| Formula | Symmetry | System | Method | Result | expt. |
|---|---|---|---|---|---|
| Hf<sub>3</sub>Zr<sub>3</sub>N<sub>4</sub>O<sub>6</sub> | Cm | +1% uniaxial strain parallel to [010] | HSE06@PBE | calculated smallest direct gap 4.457 eV | - |
| MnTe | P6<sub>3</sub>/mmc | [0001], [1-100] shear strain component = +2.25% | LDA (VWN) | mean Fermi velocity 3.004 10⁵ m/s; largest spin moment on one atom 3.669 μB | unstrained MnTe (NiAs type, P63/mmc): ordered moment = 5 μB (for Mn) |
| Ti<sub>2</sub>CuAl<sub>3</sub> | Cm | (010) in-plane biaxial strain of +1.5%, no out-of-plane cell relaxation | DFT (PBE) | density of states within about 0.2 eV of the Fermi level 0.772 states/eV per atom | - |
| chalcopyrite ZnGeP<sub>2</sub> | I-42d | -2% (001) biaxial strain | DFT (PBE) | hole mass (harmonic mean over directions) 0.185 m_e; energy relative to the unstrained cell 6.795 meV/atom; mean in-plane stress, positive in tension -2.658 GPa | unstrained ZnGeP2 (I-42d): hole mass = 0.5 m_e (260 to 430 K, transport) |
| FePt<sub>2</sub>Ni | P4/mmm | +1% uniaxial strain parallel to [001] | SevenNet-0 (machine-learned potential) | energy relative to the unstrained cell 0.429 meV/atom; uniaxial stress, positive in tension 1.058 GPa | - |
| Pd2Pt3 | I4/mmm | - | SevenNet-0 (machine-learned potential) | shear modulus (Hill average) 50.96 GPa; Young's modulus (Hill average) 141.1 GPa; elastic constant C11 307.0 GPa; elastic constant C12 123.5 GPa; elastic constant C13 187.0 GPa; elastic constant C33 225.8 GPa | - |
| HfS2 | Fd-3m | -1% biaxial strain in the (111) plane | PET-MAD-S 1.6+D3(BJ) (machine-learned potential) | energy relative to the unstrained cell 1.619 meV/atom; mean in-plane stress, positive in tension -1.184 GPa | - |
| Cs<sub>3</sub>BiSbBr<sub>9</sub> | P3m1 | - | AM05 | hole mass (harmonic mean over directions) 1.036 m_e | - |